Simulation summary

| Compound | Case | Functional | Remark | net Mo gain per ALD cycle at a substrate temperature of 100 °C [atoms/nm²] | net Mo gain per ALD cycle at a substrate temperature of 200 °C [atoms/nm²] | net Mo gain per ALD cycle at a substrate temperature of 300 °C [atoms/nm²] |
|---|---|---|---|---|---|---|
| Mo thermal ALD on Mo(111) (precursor: Mo(C5H5)2H2, reactant: HCOOH) | doses: 10 Pa for 2 s then 100 Pa for 10 s, with 5 s purges | a mean-field microkinetic model on RPBE//rev-vdW-DF2 (worse than guessing on published processes) | this model missed its lab check; the precursor already loosens a ligand as it lands; the model has no sink for the precursor's carbon, so any that stays limits growth; saturation is unsure, as dense layers rebuild the surface; no growth of Mo, with solid C favoured; that may be false, as this functional puts deposition too far uphill | 0.0067 | 0.00 | 0.00 |